First-principles data

We ran DD-PBE0 on HSE06 geometries on the Ga_P defect in indium phosphide (InP) (charge -1, spin 1/2, about C1 symmetry, nucleus: P with 4 In at 2.56 to 2.57 Å, 4.24 Å from the atom with the most spin) (remark: the isotropic part lacks core polarization) and found that its isotropic ³¹P hyperfine coupling a is 57.9 MHz and its axial ³¹P hyperfine coupling b (A∥ = a + 2b) is 19.2 MHz.